transition state for C diffusion into Si-terminated PtSi(011), axes b < a < c, 1.3 C atoms/nm², between its most stable site on the surface and that up to 2.37 Å deep
functional: rev-vdW-DF2
remark: the saddle leads to a state with a displaced host atom
vibrational wavenumber of C in the frozen host (lower of two modes normal to the path): 514 cm⁻¹
ν_⊥(C) (higher of two modes perpendicular to the path, fixed host): 747 cm⁻¹

saddle-point configuration for an inward C hop at the Ru(10-10) surface, 1.4 C atoms/nm², between its most stable site up to 2.15 Å deep and that 2.15 to 4.3 Å deep
functional: rev-vdW-DF2
vibrational wavenumber of C in the frozen host (lower of two modes normal to the path): 738 cm⁻¹
ν_⊥(C) (higher of two modes perpendicular to the path, fixed host): 877 cm⁻¹